According to DFT-r2SCAN, the (010) facet of PbCdSnTe3 in Imm2, #44 (d_slab = 6.3 Å) has an ionization energy of 4.41 eV.